Computed values

An O atom (bonded to 1 In, 1 Ga and 2 Zn at 1.83 to 2.14 Å) in InGaZnO$_4$ (amorphous) (defect-free, quenched sample 5) was studied in HSE06 on r²SCAN geometries (remark: such values missed their lab check; a learned potential made the glass), where its ¹⁷O NMR quadrupolar coupling parameter C_Q equals -3.16 MHz.
An O atom (bonded to 1 In, 2 Ga and 1 Zn; to 2 Ga and 1 Zn without the defect; 3.50 Å from the defect) at an O vacancy (charge 0; the missing O was bonded to 1 In, 1 Ga and 1 Zn; nearest metals Zn at 1.7 Å, In at 1.8 Å, Ga at 2.4 Å, Zn at 2.9 Å and In at 3.2 Å) in amorphous In-Ga-Zn oxide (In:Ga:Zn = 2:1:2) was studied in r²SCAN (remark: such values missed their lab check; a learned potential made the glass), where its ¹⁷O NMR quadrupolar coupling parameter C_Q equals -2.38 MHz and its electric field gradient asymmetry parameter equals 0.42.
Within LAK on r²SCAN geometries, an O atom (bonded to 3 In; 3.71 Å from the defect) at interstitial H (charge -1; as a hydroxyl; nearest metals In at 2.6 Å, In at 2.7 Å, In at 2.8 Å, In at 2.9 Å and In at 3.0 Å) in In$_2$O$_3$ (amorphous) (remark: such values missed their lab check; a learned potential made the glass; metals trap two of the electrons, and in HSE06 such forms are almost never as stable as charge +1; includes a lasting rearrangement of the glass) is found to have a ¹⁷O NMR quadrupolar coupling parameter C_Q of -4.02 MHz.
An O atom (bonded to 1 In and 2 Ga; 3.21 Å from the defect) at an O vacancy (charge +2; the missing O was bonded to 2 In and 1 Ga; nearest metals In at 2.1 Å, In at 2.7 Å, Ga at 3.0 Å, Ga at 3.1 Å and Ga at 3.2 Å) in amorphous indium-gallium oxide (1:1 In:Ga) was studied in LAK on r²SCAN geometries (remark: such values missed their lab check; a learned potential made the glass; includes a lasting rearrangement of the glass), where its ¹⁷O NMR quadrupolar coupling parameter C_Q equals 4.47 MHz.
An O atom (bonded to 2 In, 1 Ga and 1 Zn; 3.64 Å from the defect) at interstitial H (charge +1; as a hydroxyl; nearest metals In at 2.5 Å, In at 2.7 Å, In at 2.7 Å, In at 2.7 Å and Zn at 2.7 Å) in amorphous In-Ga-Zn-O (In:Ga:Zn = 2:2:1) was studied in LAK on r²SCAN geometries (remark: such values missed their lab check; a learned potential made the glass; includes a lasting rearrangement of the glass), where its ¹⁷O NMR quadrupolar coupling parameter C_Q equals -1.47 MHz.
Within r²SCAN, an O atom (bonded to 1 In, 1 Ga and 1 Zn; 3.39 Å from the defect) at interstitial H (charge +1; as a hydroxyl; nearest metals Zn at 2.3 Å, Zn at 2.3 Å, In at 2.6 Å, In at 2.9 Å and In at 3.0 Å) in amorphous In-Ga-Zn-O (In:Ga:Zn = 3:1:2) (remark: such values missed their lab check; a learned potential made the glass) is found to have a ¹⁷O NMR quadrupolar coupling parameter C_Q of 5.45 MHz and an electric field gradient asymmetry parameter of 0.15.
Within LAK on r²SCAN geometries, an O atom (bonded to 1 In, 1 Ga and 2 Zn; to 1 In, 1 Ga and 1 Zn without the defect; 2.86 Å from the defect) at interstitial H (charge -1; as H on metal; nearest metals Zn at 1.7 Å, In at 2.0 Å, Ga at 2.5 Å, Zn at 3.0 Å and In at 3.1 Å) in amorphous In-Ga-Zn-O (In:Ga:Zn = 4:2:3) (remark: such values missed their lab check; a learned potential made the glass; usually not the lowest form at this charge; includes a lasting rearrangement of the glass) is found to have a ¹⁷O NMR quadrupolar coupling parameter C_Q of -1.93 MHz.
An O atom (bonded to 1 In and 3 Zn; 2.60 Å from the defect) at interstitial H (charge -1; as a hydroxyl; nearest metals Zn at 2.3 Å, Zn at 2.3 Å, In at 2.5 Å, Zn at 2.6 Å and Zn at 2.6 Å) in amorphous indium-zinc oxide (1:5 In:Zn) was studied in r²SCAN (remark: such values missed their lab check; a learned potential made the glass; it may ionize in a larger cell; metals trap two of the electrons, and in HSE06 such forms are almost never as stable as charge +1; includes a lasting rearrangement of the glass; the sign means little, as η is near 1), where its ¹⁷O NMR quadrupolar coupling parameter C_Q equals -2.71 MHz and its electric field gradient asymmetry parameter equals 0.92.
Within r²SCAN with semicore states, an O atom (bonded to 4 In at 2.13 to 2.27 Å) in amorphous In-Ga-Zn oxide (In:Ga:Zn = 4:1:1) (defect-free, quenched sample 1) (remark: such values missed their lab check; a learned potential made the glass) is found to have a ¹⁷O NMR quadrupolar coupling parameter C_Q of -2.09 MHz.
An O atom (bonded to 2 In and 1 Ga; 3.59 Å from the defect) at interstitial H (charge -1; as H on metal; nearest metals In at 1.9 Å, In at 1.9 Å, Ga at 2.5 Å, Ga at 2.6 Å and In at 3.2 Å) in amorphous indium-gallium oxide (2:1 In:Ga) was studied in LAK on r²SCAN geometries (remark: such values missed their lab check; a learned potential made the glass; usually not the lowest form at this charge; includes a lasting rearrangement of the glass), where its ¹⁷O NMR quadrupolar coupling parameter C_Q equals 4.06 MHz.
Within LAK on r²SCAN geometries, an O atom (bonded to 1 Ga and 2 Zn; 3.47 Å from the defect) at an O vacancy (charge 0; the missing O was bonded to 1 Ga and 2 Zn; nearest metals Ga at 1.5 Å, Zn at 1.6 Å, Zn at 2.0 Å, Zn at 3.5 Å and Zn at 3.6 Å) in amorphous In-Ga-Zn-O (In:Ga:Zn = 1:1:2) (remark: such values missed their lab check; a learned potential made the glass) is found to have a ¹⁷O NMR quadrupolar coupling parameter C_Q of 4.70 MHz.
An O atom (bonded to 3 In at 2.09 to 2.14 Å) in amorphous In-Zn oxide (In:Zn = 2:1) (defect-free, quenched sample 2) was studied in r²SCAN (remark: such values missed their lab check; a learned potential made the glass), where its ¹⁷O NMR quadrupolar coupling parameter C_Q equals 5.59 MHz and its electric field gradient asymmetry parameter equals 0.55.